Computed values

LaVN3 (space group P1, triclinic) by DFT-r2SCAN → K/G 2.47, longitudinal sound velocity 5.61 km s⁻¹, transverse sound velocity 2.88 km s⁻¹, average sound velocity 3.22 km s⁻¹, θ_D 394 K, minimum lattice thermal conductivity 1.1 W/(m·K)